r2SCAN meta-GGA gives δ2-molybdenum mononitride a density of states within about 0.2 eV of the Fermi level of 0.443 states/eV per atom and a mean Fermi velocity of 7.305 10⁵ m/s.

RPBE gives ordered CdSe0.75S0.25 (space group Pm-3m, #221) (remark: doubtful) a density of states within about 0.2 eV of the Fermi level of 0.121 states/eV per atom.

GGA-PBE gives L12 MgAg3 (space group Pm-3m) a density of states within about 0.2 eV of the Fermi level of 0.297 states/eV per atom, a mean Fermi velocity of 12.02 10⁵ m/s, a Drude plasma energy (mean over directions) of 8.669 eV and a resistivity times mean free path, ρλ (mean over directions) of 8.701 10⁻¹⁶ Ω m².

RPBE+SOC predicts that GaMg3P (space group Pm-3m, #221) has a density of states within about 0.2 eV of the Fermi level of 0.519 states/eV per atom.